Calculated properties

| crystal | symmetry | functional | result |
|---|---|---|---|
| monoclinic Al4Ag2La3 | No. 12 | r2SCAN meta-GGA | bulk modulus 62 GPa |
| orthorhombic NiLaSrO4 | No. 63 | r²SCAN+U | shear modulus 78.4 GPa; Young's modulus 200 GPa; Poisson ratio 0.27; density 6.37 g/cm³; hydrostatic bulk modulus 147 GPa; universal anisotropy index 0.11 |
| monoclinic Ag7Pt4 | No. 8 | r2SCAN meta-GGA | nearest neighbours (Pt–Pt) 2.75 Å; nearest neighbours (Ag–Ag) 2.76 Å |
| monoclinic Re2CuAgO8 | No. 12 | r²SCAN+rVV10 | mean electron mass 2.20 m_e |